GaAs (space group F-43m), in compression along [111], other stresses relaxed by DFT (r2SCAN) (remark: not checked against measurements; approximate; only a few wavevectors were tested) → true stress at the first instability (an elastic one) 24.9 GPa, engineering compressive strain at the first instability 19.9 %